DFT results

Cu3ZnO4 [Cmmm] | DFT (PBEsol) (remark: doubtful) | D(E) averaged from about 0.2 eV below to about 0.2 eV above E$_F$ 0.625 states/eV per atom | max. atomic spin moment m$_s$ 0.554 μ_B
B20 manganese silicide | DFT (PBE) | D(E) averaged from about 0.2 eV below to about 0.2 eV above E$_F$ 0.533 states/eV per atom | spin polarization near E$_F$ -63.15 % | max. atomic spin moment m$_s$ 1.096 μ_B; vs measured: ordered moment 0.4 μB (cubic B20, for Mn, helimagnetic ordered state)
TiNbGe4 [F222], -3% biaxial strain in the (001) plane | DFT (PBE) | D(E) averaged from about 0.2 eV below to about 0.2 eV above E$_F$ 0.334 states/eV per atom | ΔE vs. the undeformed cell 26.40 meV/atom | half-trace of the in-plane stress tensor (compression negative) -8.930 GPa
BaAl2SnO6 [P4/mmm] | DFT-LDA | D(E) averaged from about 0.2 eV below to about 0.2 eV above E$_F$ 0.207 states/eV per atom
tetragonal CaHfLi$_2$Sn$_4$ [P4/mmm, #123] | DFT (PBEsol) (remark: doubtful) | D(E) averaged from about 0.2 eV below to about 0.2 eV above E$_F$ 0.391 states/eV per atom
tetragonal IrPtAl$_2$ [P4/mmm, #123] | WC | D(E) averaged from about 0.2 eV below to about 0.2 eV above E$_F$ 0.241 states/eV per atom | average band velocity magnitude at E$_F$ 8.304 10⁵ m/s
rutile niobium(IV) oxide | DFT (PBE) | D(E) averaged from about 0.2 eV below to about 0.2 eV above E$_F$ 0.524 states/eV per atom
trigonal NbAsBr [P3m1, #156] | rev-vdW-DF2 | D(E) averaged from about 0.2 eV below to about 0.2 eV above E$_F$ 0.796 states/eV per atom
tetragonal Ag$_2$CuTi [P4/mmm, #123], at 16 GPa | r2SCAN meta-GGA | D(E) averaged from about 0.2 eV below to about 0.2 eV above E$_F$ 0.945 states/eV per atom | average band velocity magnitude at E$_F$ 2.810 10⁵ m/s | spin polarization near E$_F$ 46.72 % | max. atomic spin moment m$_s$ 1.342 μ_B
HfIrSi2 [Pmma] | DFT (PBE) | D(E) averaged from about 0.2 eV below to about 0.2 eV above E$_F$ 0.545 states/eV per atom
orthorhombic ZrTiSi$_2$ [Pmc2$_1$, #26], -2.4% biaxial strain in the (001) plane | DFT (PBEsol) | D(E) averaged from about 0.2 eV below to about 0.2 eV above E$_F$ 0.301 states/eV per atom | ΔE vs. the undeformed cell 17.06 meV/atom | half-trace of the in-plane stress tensor (compression negative) -7.100 GPa
D0a TaNi$_3$, -3.6% uniaxial strain along [001], other dimensions held | DFT (PBE) | D(E) averaged from about 0.2 eV below to about 0.2 eV above E$_F$ 0.602 states/eV per atom
tetragonal Pb$_2$NiN$_2$ [I4/mmm, #139], at 8 GPa | rev-vdW-DF2 | D(E) averaged from about 0.2 eV below to about 0.2 eV above E$_F$ 0.839 states/eV per atom
orthorhombic Mg$_6$GaSb [Pmm2, #25] | DFT-LDA | D(E) averaged from about 0.2 eV below to about 0.2 eV above E$_F$ 0.411 states/eV per atom
hexagonal MoAsI [P$\bar{6}$m2, #187] | rev-vdW-DF2 | D(E) averaged from about 0.2 eV below to about 0.2 eV above E$_F$ 0.961 states/eV per atom
trigonal MnCdPI [P3m1, #156] | DFT (PBEsol) | D(E) averaged from about 0.2 eV below to about 0.2 eV above E$_F$ 0.503 states/eV per atom | average band velocity magnitude at E$_F$ 3.603 10⁵ m/s | spin polarization near E$_F$ -21.00 % | max. atomic spin moment m$_s$ 3.687 μ_B
NiCuAl6 [P-6m2] | DFT-LDA | D(E) averaged from about 0.2 eV below to about 0.2 eV above E$_F$ 0.496 states/eV per atom
LuHfNbAl [Pmm2] | DFT (PBE) | D(E) averaged from about 0.2 eV below to about 0.2 eV above E$_F$ 1.284 states/eV per atom | average band velocity magnitude at E$_F$ 2.556 10⁵ m/s
ScTaFe3Pt3 [P-4m2], +2% biaxial strain in the (001) plane | DFT-LDA | D(E) averaged from about 0.2 eV below to about 0.2 eV above E$_F$ 0.706 states/eV per atom | spin polarization near E$_F$ -83.78 % | max. atomic spin moment m$_s$ 2.154 μ_B
cubic trichromium silicide [Fm$\bar{3}$m, #225], +3% biaxial strain in the (110) plane, other dimensions held | MS2 (remark: doubtful) | D(E) averaged from about 0.2 eV below to about 0.2 eV above E$_F$ 0.429 states/eV per atom | average band velocity magnitude at E$_F$ 3.057 10⁵ m/s | spin polarization near E$_F$ -97.79 % | max. atomic spin moment m$_s$ 1.773 μ_B | ΔE vs. the undeformed cell 29.65 meV/atom | half-trace of the in-plane stress tensor (compression negative) 12.81 GPa
rhombohedral RuCo$_3$GeSi$_3$ [R3, #146] | DFT-LDA | D(E) averaged from about 0.2 eV below to about 0.2 eV above E$_F$ 0.711 states/eV per atom | spin polarization near E$_F$ -20.77 % | max. atomic spin moment m$_s$ 0.196 μ_B
VCo2Si [Fm-3m] | DFT (PBE) | D(E) averaged from about 0.2 eV below to about 0.2 eV above E$_F$ 0.835 states/eV per atom | average band velocity magnitude at E$_F$ 2.009 10⁵ m/s | spin polarization near E$_F$ 65.78 % | max. atomic spin moment m$_s$ 1.069 μ_B
monoclinic germanium carbide [Cm, #8] | DFT (PBEsol) | D(E) averaged from about 0.2 eV below to about 0.2 eV above E$_F$ 0.154 states/eV per atom
orthorhombic CeNi$_4$Ge [Cmmm, #65] | DFT (PBE) (remark: doubtful) | D(E) averaged from about 0.2 eV below to about 0.2 eV above E$_F$ 1.144 states/eV per atom
cubic perovskite CaVO$_3$, at 6 GPa | DFT-LDA | D(E) averaged from about 0.2 eV below to about 0.2 eV above E$_F$ 0.274 states/eV per atom
AuCuSn2 [Imm2] | DFT-LDA | D(E) averaged from about 0.2 eV below to about 0.2 eV above E$_F$ 0.342 states/eV per atom
tetragonal V$_2$Se$_5$ [I4/mmm, #139], at 6 GPa | DFT (PBE) | D(E) averaged from about 0.2 eV below to about 0.2 eV above E$_F$ 0.733 states/eV per atom
hexagonal Sc$_2$AlP$_3$ [P$\bar{6}$m2, #187] | DFT (PBE) | D(E) averaged from about 0.2 eV below to about 0.2 eV above E$_F$ 0.183 states/eV per atom
Zr3CrN4 [Pm-3m] | DFT (PBEsol) | D(E) averaged from about 0.2 eV below to about 0.2 eV above E$_F$ 0.348 states/eV per atom | spin polarization near E$_F$ 8.69 % | max. atomic spin moment m$_s$ 2.898 μ_B
rhombohedral RuCo [R$\bar{3}$m, #166], on the lattice of RuIr | DFT (PBEsol) | D(E) averaged from about 0.2 eV below to about 0.2 eV above E$_F$ 1.427 states/eV per atom | average band velocity magnitude at E$_F$ 3.110 10⁵ m/s | spin polarization near E$_F$ -23.06 % | max. atomic spin moment m$_s$ 1.749 μ_B | polarization-averaged intraband plasma energy 6.199 eV | in-plane Drude plasma frequency 6.715 eV
tetragonal CaCdO$_2$ [P4/mmm, #123], on the lattice of CaCuO2 | DFT (PBEsol) | D(E) averaged from about 0.2 eV below to about 0.2 eV above E$_F$ 0.136 states/eV per atom
SmLaSb2Te2 [P4mm] | DFT (PBEsol) | D(E) averaged from about 0.2 eV below to about 0.2 eV above E$_F$ 1.481 states/eV per atom | spin polarization near E$_F$ 84.74 % | max. atomic spin moment m$_s$ 5.319 μ_B